Computed values

| compound | system | theory | remark | thermodynamic threshold energy at 0 K [eV] |
|---|---|---|---|---|
| gas-phase dissociative electron attachment e⁻ + AsMe3 → AsMe2 + CH3⁻ | - | CCSD(T)//ωB97X-D3(BJ) | not checked against measurements | 2.69 |
| IrBr3 + O⁺ + 2e⁻ channel in the electron ionization of gas-phase IrOBr3 | - | B2GP-PLYP-D3(BJ)//ωB97X-D3(BJ) | not checked against measurements | 18.08 |
| the gas-phase ion-pair formation e⁻ + VMe3 → VMe2⁺ (rearranged) + CH3⁻ + e⁻ | - | CCSD(T)//ωB97X-D3(BJ) | not checked against measurements | 8.93 |
| electron-impact ion-pair formation from gas-phase RhOF2 giving RhOF⁺ and F⁻ | - | r²SCAN-D4//ωB97X-D3(BJ) | not checked against measurements | 10.59 |
| gas-phase dissociative ionization e⁻ + SnMe3(NCO) → SnMe3⁺ + NCO + 2 e⁻ | - | B2GP-PLYP-D3(BJ)//ωB97X-D3(BJ) | not checked against measurements | 10.62 |
| gas-phase dissociative ionization e⁻ + InMe2(SiMe3) → InMe2 + SiMe3⁺ + 2 e⁻ | - | r²SCAN-D4//ωB97X-D3(BJ) | not checked against measurements | 8.70 |
| gas-phase dissociative electron attachment e⁻ + SeMe(CF3) → SeMe⁻ + CF3 | - | B2GP-PLYP-D3(BJ)//ωB97X-D3(BJ) | not checked against measurements | 1.01 |
| the gas-phase dissociative ionization e⁻ + AlCl2(OMe) → AlCl2 + OCH3⁺ (rearranged) + 2 e⁻ | - | PBE0-D3(BJ)//ωB97X-D3(BJ) | not checked against measurements | 11.89 |
| HfF(OH)2⁻ + OH channel of dissociative attachment to HfF(OH)3 in the gas phase | - | CCSD(T)//ωB97X-D3(BJ) | not checked against measurements | 4.94 |
| the gas-phase dissociative ionization e⁻ + (SiMeCl2)2 → CH3SiClSiCl2CH3 + Cl⁺ + 2 e⁻ | parent molecule: 1,1,2,2-tetrachloro-1,2-dimethyldisilane | r²SCAN-D4//ωB97X-D3(BJ) | not checked against measurements | 17.64 |
| gas-phase dissociative ionization e⁻ + n-Si4H10 → Si2H5⁺ + Si2H5 + 2 e⁻ | parent molecule: tetrasilane | B2GP-PLYP-D3(BJ)//ωB97X-D3(BJ) | not checked against measurements | 10.67 |
| gas-phase dissociative ionization e⁻ + NiCpH → NiH + Cp⁺ + 2 e⁻ | - | r²SCAN-D4//ωB97X-D3(BJ) | not checked against measurements | 11.28 |